First-principles data

We ran r2SCAN+rVV10//rev-vdW-DF2 on the reaction SiF3I* → SiF3* + I* on Ni/Si-terminated NiSi(111) (remark: not checked against measurements) and found that its reaction energy (each species adsorbed separately) is -1.68 eV.